CaF₄Mg (P4/nbm, #125) / r2SCAN / energy above the convex hull: 55 meV/atom / cohesion energy: 5.20 eV atom⁻¹ / crystal density: 3.17 g/cm3